Calculated properties

At the ωB97X-D3(BJ) level, the pre-reaction complex of the gas-phase protolysis YCl3 + CH3CH(CH3)OH → Y(CH3CH(CH3)O)Cl2 + HCl (S = 0) shows a length of the Y–Cl bond that is cleaved in the reaction of 2.46 Å, a Mayer bond order of the Y–Cl bond broken in the reaction of 0.94, a length of the H–O bond that is cleaved in the reaction of 0.97 Å, a Mayer bond order of the H–O bond broken in the reaction of 0.94, a distance between the Y and O atoms that become bonded in the reaction of 2.29 Å and a Mayer bond order for the yttrium–oxygen bond established in the course of the reaction of 0.33.